[SCAN] Ta2AsP (Imm2, #44), (1+1) SL: density of states N(E) averaged over approximately E_F ± 0.4 eV = 0.183 states/eV per atom